{"formula": "rhombohedral CdIn6Br8", "sg": "No. 148", "xc": "r2SCAN + SOC", "hole-band spin splitting [meV]": 0.00, "valence-band linear Rashba/Dresselhaus spin-splitting coefficient [eV Å]": 0.00, "spin splitting of the conduction band [meV]": 0.00, "k-linear conduction-band spin-splitting coefficient [eV Å]": 0.00}
{"formula": "monoclinic C2H6N6", "sg": "No. 14", "xc": "r2SCAN + SOC", "hole-band spin splitting [meV]": 0.00, "valence-band linear Rashba/Dresselhaus spin-splitting coefficient [eV Å]": 0.00, "spin splitting of the conduction band [meV]": 0.00, "k-linear conduction-band spin-splitting coefficient [eV Å]": 0.00}
{"formula": "rhombohedral Bi2CdZrO6", "sg": "No. 146", "xc": "r2SCAN + SOC", "hole-band spin splitting [meV]": 15, "spin splitting of the conduction band [meV]": 360, "k-linear conduction-band spin-splitting coefficient [eV Å]": 1.2}
{"formula": "triclinic C14H18N4Se2", "sg": "No. 2", "xc": "r2SCAN + SOC", "hole-band spin splitting [meV]": 0.00, "valence-band linear Rashba/Dresselhaus spin-splitting coefficient [eV Å]": 0.00, "spin splitting of the conduction band [meV]": 0.00, "k-linear conduction-band spin-splitting coefficient [eV Å]": 0.00}
{"formula": "Sr(SH)Cl", "sg": "C2/m", "xc": "r2SCAN + SOC", "hole-band spin splitting [meV]": 0.00, "valence-band linear Rashba/Dresselhaus spin-splitting coefficient [eV Å]": 0.00, "spin splitting of the conduction band [meV]": 0.00, "k-linear conduction-band spin-splitting coefficient [eV Å]": 0.00}
{"formula": "CH3N5", "sg": "P212121", "xc": "r2SCAN + SOC", "hole-band spin splitting [meV]": 0.00, "spin splitting of the conduction band [meV]": 0.00}
{"formula": "BaMg2BiSb", "sg": "P3m1", "xc": "r2SCAN + SOC", "hole-band spin splitting [meV]": 0.00, "spin splitting of the conduction band [meV]": 5, "k-linear conduction-band spin-splitting coefficient [eV Å]": 0.38}
{"formula": "orthorhombic Na2MgAlF7", "sg": "No. 74", "xc": "r2SCAN + SOC", "hole-band spin splitting [meV]": 0.00, "valence-band linear Rashba/Dresselhaus spin-splitting coefficient [eV Å]": 0.00, "spin splitting of the conduction band [meV]": 0.00, "k-linear conduction-band spin-splitting coefficient [eV Å]": 0.00}
{"formula": "rhombohedral Sr4N2HBr", "sg": "No. 166", "xc": "r2SCAN + SOC", "hole-band spin splitting [meV]": 0.00, "valence-band linear Rashba/Dresselhaus spin-splitting coefficient [eV Å]": 0.00, "spin splitting of the conduction band [meV]": 0.00, "k-linear conduction-band spin-splitting coefficient [eV Å]": 0.00}
{"formula": "triclinic C12H9ClFNO3", "sg": "No. 2", "xc": "r2SCAN + SOC", "hole-band spin splitting [meV]": 0.00, "valence-band linear Rashba/Dresselhaus spin-splitting coefficient [eV Å]": 0.00, "spin splitting of the conduction band [meV]": 0.00, "k-linear conduction-band spin-splitting coefficient [eV Å]": 0.00}
{"formula": "monoclinic BaScTe3", "sg": "No. 12", "xc": "r2SCAN + SOC", "hole-band spin splitting [meV]": 0.00, "valence-band linear Rashba/Dresselhaus spin-splitting coefficient [eV Å]": 0.00, "spin splitting of the conduction band [meV]": 0.00, "k-linear conduction-band spin-splitting coefficient [eV Å]": 0.00}
{"formula": "monoclinic BiCuGe2O6", "sg": "No. 15", "xc": "r2SCAN + SOC", "hole-band spin splitting [meV]": 0.00, "valence-band linear Rashba/Dresselhaus spin-splitting coefficient [eV Å]": 0.00, "spin splitting of the conduction band [meV]": 0.00, "k-linear conduction-band spin-splitting coefficient [eV Å]": 0.00}
{"formula": "hexagonal Ca3BiN", "sg": "No. 194", "xc": "r2SCAN + SOC", "hole-band spin splitting [meV]": 0.00, "valence-band linear Rashba/Dresselhaus spin-splitting coefficient [eV Å]": 0.00, "spin splitting of the conduction band [meV]": 0.00, "k-linear conduction-band spin-splitting coefficient [eV Å]": 0.00}
{"formula": "tetragonal Ca4Bi2Te", "sg": "No. 122", "xc": "r2SCAN + SOC", "hole-band spin splitting [meV]": 0.00, "valence-band linear Rashba/Dresselhaus spin-splitting coefficient [eV Å]": 0.10, "spin splitting of the conduction band [meV]": 3}
{"formula": "monoclinic Lu11Y5O24", "sg": "No. 5", "xc": "r2SCAN + SOC", "hole-band spin splitting [meV]": 0.00, "valence-band linear Rashba/Dresselhaus spin-splitting coefficient [eV Å]": 0.05, "spin splitting of the conduction band [meV]": 0.00}
{"formula": "monoclinic NaPbTaO5", "sg": "No. 15", "xc": "r2SCAN + SOC", "hole-band spin splitting [meV]": 0.00, "valence-band linear Rashba/Dresselhaus spin-splitting coefficient [eV Å]": 0.00, "spin splitting of the conduction band [meV]": 0.00, "k-linear conduction-band spin-splitting coefficient [eV Å]": 0.00}
{"formula": "SO2Cl2", "sg": "Fdd2", "xc": "r2SCAN + SOC", "hole-band spin splitting [meV]": 4, "spin splitting of the conduction band [meV]": 0.00}
{"formula": "Na2SrCeO4", "sg": "P2/m", "xc": "r2SCAN + SOC", "hole-band spin splitting [meV]": 0.00, "valence-band linear Rashba/Dresselhaus spin-splitting coefficient [eV Å]": 0.00, "spin splitting of the conduction band [meV]": 0.00, "k-linear conduction-band spin-splitting coefficient [eV Å]": 0.00}
{"formula": "orthorhombic Ag2H2P2O7", "sg": "No. 70", "xc": "r2SCAN + SOC", "hole-band spin splitting [meV]": 0.00, "valence-band linear Rashba/Dresselhaus spin-splitting coefficient [eV Å]": 0.00, "spin splitting of the conduction band [meV]": 0.00, "k-linear conduction-band spin-splitting coefficient [eV Å]": 0.00}
{"formula": "SbHCl6", "sg": "P-1", "xc": "r2SCAN + SOC", "hole-band spin splitting [meV]": 0.00, "valence-band linear Rashba/Dresselhaus spin-splitting coefficient [eV Å]": 0.00, "spin splitting of the conduction band [meV]": 0.00, "k-linear conduction-band spin-splitting coefficient [eV Å]": 0.00}
{"formula": "monoclinic tritellurium dichloride", "sg": "No. 14", "xc": "r2SCAN + SOC", "hole-band spin splitting [meV]": 0.00, "valence-band linear Rashba/Dresselhaus spin-splitting coefficient [eV Å]": 0.00, "spin splitting of the conduction band [meV]": 0.00, "k-linear conduction-band spin-splitting coefficient [eV Å]": 0.00}
{"formula": "trigonal CaAcReO6", "sg": "No. 149", "xc": "r2SCAN + SOC", "hole-band spin splitting [meV]": 4, "valence-band linear Rashba/Dresselhaus spin-splitting coefficient [eV Å]": 0.10, "spin splitting of the conduction band [meV]": 5, "k-linear conduction-band spin-splitting coefficient [eV Å]": 0.10}
{"formula": "triclinic C11H7O3Re", "sg": "No. 2", "xc": "r2SCAN + SOC", "hole-band spin splitting [meV]": 0.00, "valence-band linear Rashba/Dresselhaus spin-splitting coefficient [eV Å]": 0.00, "spin splitting of the conduction band [meV]": 0.00, "k-linear conduction-band spin-splitting coefficient [eV Å]": 0.00}
{"formula": "BiAlO3", "sg": "I4/mcm", "xc": "r2SCAN + SOC", "hole-band spin splitting [meV]": 0.00, "valence-band linear Rashba/Dresselhaus spin-splitting coefficient [eV Å]": 0.00, "spin splitting of the conduction band [meV]": 0.00, "k-linear conduction-band spin-splitting coefficient [eV Å]": 0.00}